Computed values

r²SCAN predicts that the 121Sb Mössbauer effect in TbMo₂SbO₉ (C2/c) has a Sb isomer shift relative to InSb of -3.77 mm/s, a Sb quadrupole coupling constant of 17.49 mm/s, a Sb-site Vzz of -39.9 ×10²¹ V/m² and a (Vxx − Vyy)/Vzz at the Sb site of 0.05.
r²SCAN gives Ti₆FeS₂ (P6̄2m) a g(EF) of 0.68 per eV per atom.
r²SCAN gives Y2NbPt9 (P4/mmm) a color coordinate L* of 82, a redness (a*) of 0.00, a b* value of 0.00 and a chroma (C*ab) of 1.
r²SCAN predicts that SrMgAgGa₂ (Imm2) has an unscreened free-carrier plasma energy ħω_p of 5.10 eV, a lowest of the three principal unscreened plasma energies of 4.71 eV, a lowest volume plasmon energy Ep of 11.57 eV, a solar absorptance of an opaque sample of 40 %, a daylight transmittance of a 10 nm film of 19 % and a spectral width of the hyperbolic regime of 0.00 eV.